First-principles data

1. Ti2VSi3 (space group Amm2), -1.6% biaxial strain in the (100) plane: DFT-r2SCAN density of states within about 0.2 eV of the Fermi level 0.509 states/eV per atom, energy relative to the unstrained cell 4.349 meV/atom, mean in-plane stress, positive in tension -3.462 GPa